When the etch step F(g) → F (on its neighbour Si), with the surface's Si-Si parted (the first reaction of F• near the Si-Si back bond of (*Si)2SiF2; once the site has reacted with 1 F2) on mono-F-terminated Si(100)-(2×1) (one F bonded to each dimer atom) (1.18 nm² surface cell) is calculated with r²SCAN+rVV10 (remark: not checked against measurements), the reaction energy from the separated reactants to the product is -3.17 eV.
We ran HSE06-D3(BJ)//r²SCAN+rVV10 on the reaction O-H* + TiCl4 → O-TiCl3* + HCl on amorphous HfO2 film surface with an areal OH density of 6.7/nm² (1.19 nm² supercell) (remark: not checked against measurements; one patch of a glass that a learned potential made) and found that its reaction energy from the separated reactants to the adsorbed products is -1.94 eV, its overall energy change of reaction from isolated reactants to isolated products is -1.65 eV and its desorption energy E_des of the gas-phase product is 0.29 eV.
When the reaction HfCl4 → HfCl3* + Cl* at a full inhibitor layer of methanethiol (bound by MeSH → CH3S* + ½ H2; 6.3 per nm²), less one molecule per cell, on clean ruthenium (0001) surface (1.57 nm² supercell) is calculated with r²SCAN+rVV10 (remark: not checked against measurements; the inhibitors move aside, over an unknown barrier), the reaction energy from the separated reactants to the adsorbed products is -1.78 eV.
When the ligand transfer F* + SiCl4 → Cl* + SiFCl3, which hands Cl to a top Al atom (originally bonded to 3 O and 3 F) on fluorinated α-Al2O3(0001), with 15.3 F per nm² (1.37 nm² cell) is calculated with RPBE//r²SCAN+rVV10 (remark: not checked against measurements; a surface atom is also pulled from its site; the product has a lower form), the ΔEr from isolated reactants to desorbed products is 1.50 eV and the desorption energy of the product molecule is -0.35 eV.